DFT results

Q: What does HISS give for the (100) surface plane of GeLaRu (P4/nmm, tetragonal) (17.2 Å thick film) (remark: doubtful: it includes the strain energy of another functional's geometry)?
A: The surface energy σ is 1.29 J/m².

Task: estimate the DFT-LDA result for the (11-20) surface of InAl2BAs4 (R3m) (9.8 Å film).
Answer: calculated electronic band gap 0.54 eV

Q: What does DFT (PBEsol) give for the (100) surface plane of ordered W₀.₇₅Mo₀.₂₅ (P4/nmm, tetragonal) (6.3 Å thick film)?
A: The surface energy σ is 4.12 J/m².

Task: estimate the DFT (PBEsol) result for the (10-10) surface plane of AgIn₂Ni₂ (P-3m1, trigonal) (11.2 Å thick film).
Answer: E_vac − E_F 4.40 eV

Q: What does vdW-DF2 give for the (010) surface plane of Cu₂GeO₃ (Cc, monoclinic) (15.9 Å thick film) (remark: doubtful: the cells may differ in a second way, such as a distortion that only some of them made, so their differences needn't come from the stated change)?
A: The valence band maximum below the vacuum level is 5.74 eV.

Q: What does r2SCAN+D3(BJ)-ATM give for La on the Ba site (La_Ba) in BaFS (C2/m, monoclinic) (on 1 of 8 sublattice sites)?
A: The net magnetic moment of the simulation cell (spin only) is 1 Bohr magnetons and the largest local spin magnetic moment μ_spin is 0.421 Bohr magnetons.

Task: estimate the SOGGA11 result for Al₂Br₄I₂Sn (P1, triclinic) (remark: doubtful: it includes the strain energy of another functional's geometry).
Answer: enthalpy of formation -0.75 eV atom⁻¹

Q: What does HSE06 hybrid DFT give for Pb on the As site (Pb_As) (site 2 of 2) in As₃Cs₂Mo₃ (P-6m2, hexagonal) (on 1 of 12 sublattice sites)?
A: The density of electronic states g(E) within roughly 0.4 eV on either side of the Fermi level is 0.334 states/eV per atom.

Q: What does r2SCAN+rVV10 give for the (110) surface plane of AlCo₃Ga₂ (P4/mmm, tetragonal) (8.0 Å thick film)?
A: The E_vac − E_F is 5.01 eV.

Task: estimate the r2SCAN+SOC result for the (100) surface plane of BaBi₅ (Immm, orthorhombic) (5.1 Å thick film) (remark: doubtful).
Answer: density of electronic states g(E) within roughly 0.2 eV on either side of the Fermi level 0.405 states/eV per atom

Q: What does HISS give for Al₂As₇Ga₅ (Imm2, orthorhombic)?
A: The calculated largest energy gap near the Fermi level is 2.100 eV and the calculated E_LUMO − E_HOMO is 2.100 eV.

Q: What does r2SCAN+D3(BJ)-ATM+SOC give for a neutral Ca vacancy in CaLaCuSe2Te (Cmcm) (36-atom cell, from the pure elements) (remark: doubtful: it includes the strain energy of another functional's geometry)?
A: The ΔE_f is 5.13 eV.

Task: estimate the AK13 result for MoS₃SeTe₂W₂ (Cm, monoclinic).
Answer: calculated electronic band gap 1.20 eV

Q: What does HSE06 hybrid DFT give for the (110) surface plane of CoGaTi₂ (P4/mmm, tetragonal) (3.9 Å thick film) (remark: doubtful: it includes the strain energy of another functional's geometry)?
A: The surface energy σ is 1.82 J/m².

Q: What does DFT (PBEsol) give for N on the O site (N_O) (4-fold site) in O₁₂UY₆ (R-3, rhombohedral) (on 1 of 24 sublattice sites)?
A: The ΔE_sub is 5.70 eV.

Task: estimate the r2SCAN meta-GGA result for Al on the Pd site (Al_Pd) (4-fold site) in Pd₂Si (P31m, trigonal) (on 1 of 18 sublattice sites) (remark: doubtful).
Answer: ΔE_sub 1.25 eV

Task: estimate the r2SCAN meta-GGA result for In₂Pt₉W (P4/mmm, tetragonal).
Answer: lattice constant a 3.987 Å and c-axis lattice parameter 12.00 Å

Task: estimate the DFT (PBEsol) result for BaO₄SrZn₂ (Amm2, orthorhombic) (remark: doubtful: the cell and its end members may not have kept one structure).
Answer: alloy formation enthalpy from the Cmcm parent compounds BaZnO₂ and SrZnO₂ 8.354 meV per atom

Q: What does DFT (PBEsol) give for neutral B in an interstitial position (Bᵢ) in C₂TaZr (R-3m, rhombohedral) (simulation box of 32 atoms)?
A: The density of electronic states g(E) within roughly 0.4 eV on either side of the Fermi level is 0.277 states/eV per atom.

Task: estimate the SevenNet-l3i5 (machine-learned potential) result for BiC₄Ga₄Ta₇ (P-6m2, hexagonal) (intermediate pair configuration).
Answer: binding energy E_b of the defect pair (negative for attraction) -0.493 eV

Q: What does r2SCAN meta-GGA give for neutral C in an interstitial position (Cᵢ) in Al₃CoRu₂ (P4/nmm, tetragonal) (24-atom host supercell, chemical potentials taken from the elemental phases) (remark: doubtful)?
A: The ΔE_f is 1.60 eV.

Q: What does r2SCAN meta-GGA give for the (001) surface plane of AuCuS₃Se (P2₁/m, monoclinic) (22.9 Å thick film)?
A: The EA is 4.66 eV.

Task: estimate the HSE06+D3(BJ) result for an ultrathin sheet of AcBrFI (R3m, rhombohedral) (layer number N = 1).
Answer: calculated minimum direct energy gap 4.678 eV and directionally averaged hole effective mass (harmonic mean) 0.686 mₑ

Task: estimate the r2SCAN+D3(BJ) result for AsO₆SbU (Cm, monoclinic).
Answer: lattice constant a 13.22 Å, b 3.983 Å, c-axis lattice parameter 5.004 Å, crystallographic density D_x 6.862 g/cm3, average distance from each atom to its closest neighbor 1.862 Å and angle between the a and c axes of the conventional cell 103.0 °